DFT results

HfSn₂Te₆ (P-3m1, No. 164), ε_biax = +2% in the (0001) plane by optB88-vdW => density of states within about 0.2 eV of the Fermi energy 0.487 states/eV per atom, strain-induced change in total energy 4.329 meV per atom, avg. in-plane stress (+ = tension) 0.901 GPa
Ti3Ga2 (R-3m) by r2SCAN => density of states within about 0.2 eV of the Fermi energy 0.573 states/eV per atom, spin polarization near the Fermi level -29.28 %, maximum local spin moment 0.784 Bohr magnetons